DFT results

Crystal & Case & Functional & Remark & Result \\
\hline
Si(111), with one Cl on each top Si atom & etch step Cl(g) → Cl (on the site's own Si), with the surface's Si-Si and Si-Si (the named bond) parted, and Si-Cl formed (the first reaction of Cl• near the Si-Si back bond of (*Si)2SiCl2; once the site has reacted with 1 Cl2), 1.15 nm² cell & HSE06-D3(BJ)//r2SCAN+rVV10 & this method missed its lab check on barriers; an adsorbed atom starts beneath the surface; another bond may react more easily; includes the strain of a crowded layer; semilocal DFT tends to lower or remove radicals' barriers & activation energy E$_{a}$, referenced to the adsorbed state 0.45 eV \\
clean Ge(001)-(2×1) & reaction B2H6(g) → BH3* + BH3* (dissociative adsorption; the two halves go to neighbouring atoms of two dimers in one row) at whichever two nearby dimer atoms give the lowest path (bare Ge and bare Ge), 2.56 nm² cell & rev-vdW-DF2//r2SCAN+rVV10 & r2SCAN+rVV10 missed its lab check on barriers & forward barrier from an intermediate state 0.99 eV; energy of the transition state above the separated reactants 0.56 eV; E$_{a}$,rev 0.47 eV; overall reaction barrier, maximum energy rise from any state to a subsequent state 0.99 eV \\
hydroxylated bixbyite In$_{2}$O$_{3}$(111) surface with a bridging OH density of 3.4 nm⁻² & reaction O-H* + WF6 → O-WF5* + HF (first ligand exchange), 1.78 nm² cell & rev-vdW-DF2//r2SCAN+rVV10 & r2SCAN+rVV10 missed its lab check on barriers; other bonds change too & E$_{a}$ (relative to the adsorbed state) 0.60 eV; energy of the transition state above the separated reactants -0.98 eV; barrier for the back reaction of the adsorbed products 0.69 eV; overall energy barrier including desorption (largest rise from any state to a later one) 0.91 eV \\
(100) surface of β-ZrF$_{4}$ & ligand transfer F* + GaCl3 → Cl* + GaFCl2, which hands Cl to a top Zr atom (originally bonded to 6 F), 1.54 nm² cell & r2SCAN+rVV10 & this method missed its lab check on barriers; a higher saddle may lie on the way & activation energy E$_{a}$, referenced to the adsorbed state 0.45 eV; ΔE$_{TS}$ (relative to the separated reactants) -0.86 eV; E$_{TS}$ − E$_{products}$(ads) 0.08 eV; overall barrier including desorption (largest rise from any state to a later one) 1.92 eV \\